Simulation summary

rev-vdW-DF2 gives the RhO(chd)* → Rh(chd)* + O* step on the (100) facet of Rh (chd: 1,3-cyclohexadiene) (remark: this method missed its lab check) an activation barrier relative to the adsorbed reactant of 0.21 eV.

RPBE//rev-vdW-DF2 predicts that the dissociation of adsorbed (CH3)3CNH2 into adsorbed CH3C(CH2)(CH3)NH2 and H on PF3-precovered Ru(0001) (2.9 PF3 per nm²) (1.02 nm² of surface per periodic cell) has an activation barrier relative to the adsorbed reactant of 1.08 eV and an E_TS(covered) − E_TS(clean), both relative to the gas phase of 0.24 eV.